Calculated properties

| Compound | Space group | System | Theory | Result |
|---|---|---|---|---|
| Ni2Ir2V | C2/m, #12 | - | PET-OMat-S (machine-learned potential) | lowest optical phonon frequency at Γ (imaginary shown as negative) 118.5 cm^-1 |
| ZrHfCa2SbP3 | Pm, #6 | - | rev-vdW-DF2 | average DOS within approximately ±0.4 eV of the Fermi level 0.199 states/eV per atom; alloy formation enthalpy from the P2/m parent compounds Ca2HfZrSb4 and Ca2HfZrP4 46.83 meV per atom |
| PbBrI | R-3m, #166 | under an applied pressure of 2 GPa | HISS | calculated energy gap 2.9 eV |
| BaSeO3 | P21/m, #11 | - | PBEsol | V/N 17 Å3/atom |